We ran r²SCAN on hexagonal Ta2NbC3 (P63/mmc) and found that its theoretical energy band gap is 0.0 eV.